Crystal, Space group, Case, Functional, Remark, Result
HfB2, "P6/mmm, no. 191", "AlB2 structure, sheared on the (10-10) plane in the [-12-10] direction, all other stresses zero", DFT (r2SCAN), not checked against measurements, engineering shear strain at the peak stress 21 %
Si2H6* → SiH3SiH2* + H* step on the (211) facet of Ir precovered with 1.6 hfac per nm², -, "1.82 nm² cell, hfac: hexafluoroacetylacetonate", optB88-vdW//rev-vdW-DF2, not checked against measurements; it may split as it lands; a bond is so stretched that an adsorbate may be little more than its pieces, reaction energy (each species adsorbed separately) -2.34 eV
crystalline InGaZnO4 (R3m) at a substitutional As doping level of 1.4×10²¹/cm³ (Zn-site fraction 11.1%), -, "crystal whose Ga and Zn sit in distinct layers, charge-neutral dopants in a periodic supercell, lattice of the undoped host from r2SCAN, local symmetry 1, spin-orbit omitted", LAK on r2SCAN geometries, "not checked against measurements; another form is close in energy, and other methods may prefer it", Fermi level above the conduction band edge (undoped host with as many electrons in rigid bands) 1.309 eV; density of states at the Fermi level (undoped host with as many electrons in rigid bands) 2.1e+21 per eV per cm³
α-cristobalite SiO2(101) surface with 4.9 single silanol groups per nm², -, "band of the Si-O stretch of OH bonded to Si (mixed with the motion of the slab's own bonds; the higher in wavenumber of 2 such; one mode per cell) at the reacting site after the step Mg-O-H* + HfCl4 → Mg-O-HfCl3* + HCl (earlier: MgCp2 binds at O-H and loses Cp as CpH, then H2O replaces the grafted group's Cp with OH, releasing CpH), 1.6 nm² surface cell", rev-vdW-DF2, the product may have lower forms, mean length of the stretching bonds 1.628 Å
extra Co atom in organosilicate glass (SiCOH) with one methyl group to three Si, -, "charge 0 e, most stable site in each amorphous cell, cell-averaged", DD-PBE0 on r2SCAN geometries, not checked against measurements; the glass is a bond-switching model, solution energy (against a free Co atom) -0.24 eV
reaction Ti(CH3CH(CH3)O)4* → Ti(CH3CH(CH3)O)3(CH3C(CH3)O)* + H* on Si/Ti-terminated C54-TiSi2(131) (axes a < b < c), -, -, rev-vdW-DF2, this method puts whole depositions too far uphill, reaction energy (each species adsorbed separately) 0.19 eV
reaction Ta(CH3O)N* + H* → TaN* + CH3OH* on N-terminated ε-TaN(10-11), -, -, rev-vdW-DF2, this method puts whole depositions too far uphill, reaction energy (each species adsorbed separately) 1.90 eV
amorphous InGaZnO4, -, "reaction Zn-O + H2S → Zn-SH + H-O of one molecule with one Zn-O bond, at one 1.97 Å bond picked for a low transition state and for a low product, with the attacked Zn bonded to 4 O, and the leaving O to 2 Zn and 2 In at angles of 84°, 113° and 166° to the bond, at the transition state", r2SCAN+rVV10, a learned potential made the glass; other bonds change too; the attacked bond doesn't fully break, imaginary wavenumber with the rest of the glass held still 579 cm-1; distance from the attacked Zn to the leaving O 2.03 Å; distance from the attacked Zn to the molecule's S 2.90 Å; distance from the molecule's S to the transferred H 1.51 Å; distance from the leaving O to the transferred H 1.52 Å